Computed values

With optB88-vdW//rev-vdW-DF2, we obtain for the dissociation of adsorbed PtF into adsorbed Pt and F on Pt(111) (remark: this method puts whole depositions too far uphill) a reaction energy with each species adsorbed separately of 0.91 eV. Calculations on the reaction H2O(g) → OH* + H* (dissociative adsorption) at facing atoms of two dimer rows (bare Si and bare Si) on clean Si(001)-2×1 (2.36 nm² cell) with HSE06-D3(BJ)//r²SCAN+rVV10 (remark: not checked against measurements; a state with two lone dangling bonds may have a lower, spin-polarized form) yield a ΔE_rxn (separated reactants → product) of -2.33 eV. With optB88-vdW//rev-vdW-DF2, we obtain for CH3CH2CH2(ads) → CH3CHCH2(ads) + H(ads) on the Ir(100) surface (remark: not checked against measurements) a reaction energy with each species adsorbed separately of -0.59 eV. With RPBE//r²SCAN+rVV10, we obtain for the reaction O-H* + O-AlMe(OiPr)* → (O)2Al(OiPr)* + CH4 (later ligand exchange; following O-H* + AlMe2(OiPr) → O-AlMe(OiPr)* + CH4; the grafted Al is bonded to one O and one OH of the surface) on hydroxylated monoclinic HfO2(-111), with 2.3 terminal OH and 2.3 bridging OH per nm² (1.31 nm² cell) (remark: not checked against measurements) an overall reaction energy, products separated of 0.60 eV, a reaction energy to the adsorbed products, before desorption of 0.70 eV and an E_des of the gaseous product of -0.10 eV. With rev-vdW-DF2, we obtain for HCOOH(ads) → CHOH(ads) + O(ads) on the Rh(100) surface (remark: not checked against measurements) a reaction energy with each species adsorbed separately of -0.01 eV. With rev-vdW-DF2, we obtain for the reaction Hf(HN(CH3)2)(N(CH3)2)3(NH)* → Hf(N(CH3)2)3(NH)* + HN(CH3)2* on Hf/N-terminated HfN(100) (remark: this method puts whole depositions too far uphill) a reaction energy with each species adsorbed separately of -0.45 eV. Calculations on the reaction Si-N + HBr → Si-Br + H-N of one molecule with one Si-N bond in non-crystalline SiOCN with 11 atom % H (represented by Si40O40N18C10H14) (averaged over 3 representative bonds) with r²SCAN on r²SCAN+rVV10 geometries (remark: the same calculation in r2SCAN+rVV10 missed its lab check on reaction energies; the glass is a bond-switching model; many such bonds gave no path; at some sites the attacked bond doesn't fully break) yield an energy change on reaction, starting from the free gas and the gas-free glass (negative when favoured) of 1.10 eV. Calculations on the reaction Al(CH2CHCH2)* → Al* + CH2CHCH2* on Al-terminated Ni2Al3(10-11) with optB88-vdW//rev-vdW-DF2 (remark: this method puts whole depositions too far uphill) yield a reaction energy with each species adsorbed separately of -0.70 eV.